r2SCAN+rVV10 predicts that the (001) surface of La5Al4Br4 [I4/mcm] (ending in half a plane of Br over Br) has a direction-averaged surface stress (tensile positive) of 0.2 N/m. r2SCAN+rVV10 predicts that the (010) surface of Ba3PtS2 [Immm] (ending in Ba3PtS2 over Ba3PtS2) has a direction-averaged surface stress (tensile positive) of 0.7 N/m. DFT-r2SCAN gives TiPo(101̄0) [P6₃/mmc] (Po termination above 2 Ti) a direction-averaged surface stress (tensile positive) of 0.3 N/m. DFT-r2SCAN gives the (001) surface of LaRuGe [P4/nmm] (ending in La over Ge) a direction-averaged surface stress (tensile positive) of 0.5 N/m. DFT-r2SCAN predicts that Ce₂N₂Se(101̄0) [P3̄m1] (a half-occupied layer of Se termination above CeN) has a direction-averaged surface stress (tensile positive) of -0.1 N/m. DFT-r2SCAN predicts that the (100) surface of CaPtGa [Pnma] (ending in Ca over Ga) has a direction-averaged surface stress (tensile positive) of 1.5 N/m. DFT-r2SCAN gives TaCo₂B(010) [P2₁/c] (2 Co termination above TaB) a direction-averaged surface stress (tensile positive) of 4.2 N/m. DFT-r2SCAN predicts that K₃NpO₄(OH)₂·2H₂O(100) [P2₁/c] (H termination above O and K) has a direction-averaged surface stress (tensile positive) of 0.1 N/m. DFT-r2SCAN predicts that CaIrZn₂(010) [Cmcm] (Ca termination above 2 Zn) has a direction-averaged surface stress (tensile positive) of 0.3 N/m. DFT-r2SCAN gives the (001) surface of LaFeSi [P4/nmm] (ending in La over Si) a direction-averaged surface stress (tensile positive) of 0.9 N/m. DFT-r2SCAN predicts that YbPd₂Ge₂(103) [I4/mmm] (Pd termination above Ge) has a direction-averaged surface stress (tensile positive) of 1.2 N/m. DFT-r2SCAN predicts that Ti₆In₂N(0001) [P3̄m1] (2 Ti termination above TiIn) has a direction-averaged surface stress (tensile positive) of 1.4 N/m. DFT-r2SCAN gives the (001) surface of Mn2As [P4/nmm] (ending in Mn over As) a direction-averaged surface stress (tensile positive) of 1.4 N/m. DFT-r2SCAN predicts that Ba₂BiZrO₆(100) [P1̄] (a half-occupied layer of Bi termination above O) has a direction-averaged surface stress (tensile positive) of 1.1 N/m. DFT-r2SCAN gives SrRu₂Ge₂(103) [I4/mmm] (Ru termination above Ge) a direction-averaged surface stress (tensile positive) of 1.0 N/m. DFT-r2SCAN predicts that the (101̄0) face of stumpflite (PtSb) (Sb termination above 2 Pt) has a direction-averaged surface stress (tensile positive) of 0.9 N/m. DFT-r2SCAN predicts that Zr₄NbTe₄(110) [I4/m] (Te termination above Zr) has a direction-averaged surface stress (tensile positive) of -0.8 N/m. DFT-r2SCAN predicts that the (100) surface of Mg2Ti3O8 [C2/m] (ending in Mg over 4 O) has a direction-averaged surface stress (tensile positive) of -3.0 N/m. DFT-r2SCAN predicts that Cr₃CAs(130) [Cmcm] (As termination above 3 Cr) has a direction-averaged surface stress (tensile positive) of 2.1 N/m. r2SCAN+rVV10 gives ordered GeTe₀.₇₅S₀.₂₅(010) [P2/c] (Te termination above Te and 2 Ge) a direction-averaged surface stress (tensile positive) of 0.5 N/m. DFT-r2SCAN gives Pr₃Tl₅(110) [Cmcm] (Tl termination above Pr) a direction-averaged surface stress (tensile positive) of 0.8 N/m. DFT-r2SCAN predicts that Mo₃Al₈(113) [C2/m] (Mo termination above MoAl₈) has a direction-averaged surface stress (tensile positive) of 2.1 N/m. DFT-r2SCAN predicts that Ba₃ZnAl₄(001) [Pmmn] (Ba termination above ZnAl₂) has a direction-averaged surface stress (tensile positive) of 0.0 N/m. DFT-r2SCAN gives ScPdGa₂(010) [Cmcm] (Sc termination above 2 Ga) a direction-averaged surface stress (tensile positive) of 0.6 N/m. r2SCAN+rVV10 gives La₂Bi(101) [I4/mmm] (a half-occupied layer of La termination above La and Bi) a direction-averaged surface stress (tensile positive) of 0.9 N/m. DFT-r2SCAN predicts that CoGeS(001) [P2₁/c] (Ge termination above S) has a direction-averaged surface stress (tensile positive) of 0.1 N/m. DFT-r2SCAN predicts that BaNiIn(201̄) [C2/m] (Ba termination above In) has a direction-averaged surface stress (tensile positive) of -0.2 N/m. r2SCAN+rVV10 predicts that HgSn₃SbP(101̄) [P2₁/m] (Hg termination above Sn and SnSb) has a direction-averaged surface stress (tensile positive) of 0.0 N/m. r2SCAN+rVV10 predicts that Tl₂Hg₃S₄(201̄) [C2/c] (S termination above Hg and Tl) has a direction-averaged surface stress (tensile positive) of 0.4 N/m. DFT-r2SCAN predicts that the (111) surface of BaAl2 [Fd-3m] (ending in half a plane of Al over Ba) has a direction-averaged surface stress (tensile positive) of -0.4 N/m. DFT-r2SCAN predicts that the (100) surface of CoSn3 [Cmce] (ending in 2 Sn over Co) has a direction-averaged surface stress (tensile positive) of 0.2 N/m. DFT-r2SCAN predicts that the (100) surface of Li2PdSb [F-43m] (ending in half a plane of LiPd over LiSb) has a direction-averaged surface stress (tensile positive) of 0.5 N/m.